DFT results

## AgZn2GaSe4 [I-4]
DFT-r2SCAN results
formation energy from the elements: -0.68 eV per atom

## trigonal strontium lanthanum titanium oxide (SrLa<sub>4</sub>Ti<sub>4</sub>O<sub>15</sub>) [P-3c1]
DFT-PBEsol results
magnetization M: 0.00 Bohr magnetons per atom